Computed values

formula	system	functional	remark	d_Co–Si (4 nearest Si) [Å]	k_stretch(Co–Si) for the 4 nearest Si atoms [eV/Å²]
zinc-blende GeSi	Co atom occupying a Ge lattice site, ordered model, neutral, 1 unpaired electron	DFT-r2SCAN	rough, as its electronic state depends on the k-points	2.24	7.8